YNiSi (I41md)
functional: PBEsol
density: 5.52 g/cm³
energy above competing phases: 23 meV/atom
states at Fermi level: 0.68 per eV per atom

V3AuC2 (P-3m1), no spin
functional: r2SCAN
formation energy: -0.50 eV/atom

Lu3AlC3 (Pnma)
functional: r2SCAN
density: 9.69 g/cm³
energy above competing phases: 49 meV/atom
cohesive energy: 6.14 eV/atom

NbZn₂Al (P4/mmm)
functional: r2SCAN
density: 6.93 g/cm³
energy above competing phases: -26 meV/atom
cohesive energy: 3.57 eV/atom
states at Fermi level: 0.21 per eV per atom

ScGa₂AlO₆ (Pna2₁)
functional: PBE0
formation energy: -2.69 eV/atom

Y2Sc4WN8 (C2/m), (101) surface
functional: r2SCAN
surface energy: 2.02 J/m2

V₃Mo₂O₁₂ (Pbcn)
functional: r2SCAN
largest atomic moment: 0.56 μB
magnetisation: 0.13 T
size of the spin polarisation at Fermi level: 98 %
lead of parallel spins over the best other order: 22 meV per magnetic atom

LiCrF6 (P-1)
functional: r²SCAN+U+rVV10
remark: the magnetic order is undecided
largest atomic moment: 0.88 μB
magnetisation: 0.11 T
lead of parallel spins over the best other order: 1 meV per magnetic atom

NaLiMgSn₂Se₄ (R3m)
functional: r²SCAN+rVV10
binding energy of a hydrogen-like donor: 8.0 meV
orbital radius of a hydrogen-like donor: 28.1 Å
static permittivity that screens a point charge: 32.3

V₄Au₂C₃ (P3̄m1), (0001) facet
functional: r2SCAN
adsorption energy of whole H2O in r2SCAN: -0.24 eV

Cu₃AgBe₄ (P4/mmm)
functional: r2SCAN
density: 6.71 g/cm³
energy above competing phases: 85 meV/atom
cohesive energy: 3.75 eV/atom
states at Fermi level: 0.23 per eV per atom

KCu₂PSe₄ (P3₁21)
functional: r²SCAN+rVV10
density: 4.65 g/cm³
energy above competing phases: 29 meV/atom
cohesive energy: 3.40 eV/atom